Computed values

crystal; symmetry; theory; result
Ag2SI4; I4/m; optB88-vdW; volume 34.8 Å³ per atom
TaNbMn2; P4/mmm; PET-OMat-S (machine-learned potential); "elastic constant C44 75.22 GPa; Poisson's ratio (Hill average) 0.306; longitudinal speed of sound in a polycrystal 5.627 km/s; transverse speed of sound in a polycrystal 2.974 km/s; elastic Debye temperature 406.7 K"